SevenNet-l3i5 (machine-learned potential) predicts that eta-AuSn4 (No. 68) (remark: without LO-TO splitting) has a top zone-centre optical mode of 117 cm^-1. DFT-r2SCAN gives intermetallic NbRuRhAl (No. 119) a minimum optical phonon frequency ω_min at the Γ point (imaginary modes negative) of 155.0 cm^-1. optB88-vdW predicts that Zr6C2N (No. 162) has a cell volume per atom of 17 Å³/atom. DFT (LDA) gives ZrGe (zirconium monogermanide) (No. 225) a formation energy of -0.8 eV/atom.